With r2SCAN, we obtain for LiMnIrO6 (space group P-31m) a formation energy from the elements of -1.2 eV atom⁻¹.
Calculations on Ir2Mo2Si3Ge (space group P4mm) with PET-OMat-S (machine-learned potential) yield a formation energy from the elements of -0.2 eV atom⁻¹.
With SevenNet-l3i5+D3(BJ) (machine-learned potential), we obtain for InAl5NAs5 (space group Pmm2) a formation energy from the elements of -0.4 eV atom⁻¹.
With HSE06, we obtain for Pd4In2SnSb (space group Pm) a formation energy from the elements of -0.7 eV atom⁻¹.
With MACE-MPA-0 (machine-learned potential), we obtain for WCr2PtC (space group P4/mmm) a formation energy from the elements of -0.1 eV atom⁻¹.
Calculations on TaPt (space group Pmma) with r2SCAN yield a formation energy from the elements of -0.7 eV atom⁻¹.
With PET-OMat-S (machine-learned potential), we obtain for Mg3InTe4 (space group Cmmm) a formation energy from the elements of -0.7 eV atom⁻¹.
With HSE06, we obtain for SrPtSn (space group P213) (remark: doubtful: it includes the strain energy of another functional's geometry) a formation energy from the elements of -0.9 eV atom⁻¹.
With SevenNet-0 (machine-learned potential), we obtain for Ag5Pd5Sn2 (space group Pmmm) a formation energy from the elements of -0.2 eV atom⁻¹.
Calculations on Lu4AuCu2Ga (space group R-3m) with r2SCAN+SOC yield a formation energy from the elements of -0.6 eV atom⁻¹.
With LDA, we obtain for CuAu-ordered In0.5Ga0.5Sb a formation energy from the elements of -0.1 eV atom⁻¹.
Calculations on NbRe2S4Se2 (space group P3m1) with vdW-DF2 (remark: doubtful: it includes the strain energy of another functional's geometry) yield a formation energy from the elements of -0.4 eV atom⁻¹.
Calculations on SrMg2Te3 (space group P-3m1) with WC yield a formation energy from the elements of -1.1 eV atom⁻¹.
Calculations on BaMgAu (space group P4/nmm) with HSE06 (remark: doubtful: it includes the strain energy of another functional's geometry) yield a formation energy from the elements of -0.5 eV atom⁻¹.
With r2SCAN, we obtain for NaLuCo4O8 (space group F-43m) a formation energy from the elements of -1.8 eV atom⁻¹.
Calculations on HfPt2P2 (space group P-3m1) with HSE06 (remark: doubtful: it includes the strain energy of another functional's geometry) yield a formation energy from the elements of -0.9 eV atom⁻¹.
With OFR2, we obtain for NiAg2Cu4 (space group R3m) (remark: doubtful: it includes the strain energy of another functional's geometry) a formation energy from the elements of 0.1 eV atom⁻¹.
Calculations on CaSiBr6 (space group R-3) with r2SCAN yield a formation energy from the elements of -1.3 eV atom⁻¹.
Calculations on Fe7Mo6 μ phase with mBEEF (remark: doubtful: it includes the strain energy of another functional's geometry) yield a formation energy from the elements of 0.1 eV atom⁻¹.
Calculations on AuCu4NiSn2 (space group Amm2) with SevenNet-0 (machine-learned potential) yield a formation energy from the elements of 0.0 eV atom⁻¹.
With rVV10, we obtain for MoVSeTe3 (space group P3m1) a formation energy from the elements of -0.3 eV atom⁻¹.
With PET-OMAD-S (machine-learned potential), we obtain for In5AlAs4Sb2 (space group P3m1) a formation energy from the elements of -0.2 eV atom⁻¹.
With r2SCAN, we obtain for PbMg7S6Se2 (space group P3m1) a formation energy from the elements of -1.4 eV atom⁻¹.
Calculations on C46H44N6O2 (space group P-1) with SevenNet-0+D3(BJ) (machine-learned potential) yield a formation energy from the elements of -0.1 eV atom⁻¹.